Calculations on zinc-blende BeSe (at 8 GPa) with DFT (PBE) yield a computed band-gap energy of 3.32 eV. In experiments on BeSe (adamantine, F-43m) at ambient pressure, the band gap is 4.3 eV (300 K).
With SCAN, we obtain for BaSiF6 (No. 166) a computed band-gap energy of 8.69 eV.
Calculations on Nb2ZrC3 (No. 164) (fixed Hf2ZrC3 cell) with rev-vdW-DF2 yield a computed band-gap energy of 0.00 eV.
With HSE06@PBE, we obtain for antifluorite Na2Se (No. 225) (+2% biaxial strain parallel to (110), zero out-of-plane strain) a computed band-gap energy of 2.77 eV.
With DFT (PBEsol), we obtain for HfSnSe4 (No. 82) (fixed HfSnS4 cell) a computed band-gap energy of 0.79 eV.
With DFT (PBE), we obtain for BeZnS2 (No. 115) (uniaxial [100] strain of +1%, laterally clamped) a computed band-gap energy of 3.17 eV.
With DFT-LDA, we obtain for spinel ZnAl2S4 a computed band-gap energy of 2.30 eV. When it is measured, the band gap is 3.42 eV (spinel).
With DFT-LDA, we obtain for Na (Im-3m) (at 2 GPa) a computed band-gap energy of 0.00 eV. Measurements on Na (bcc, Im-3m) at ambient pressure find a band gap of 0 eV (a metal, no gap).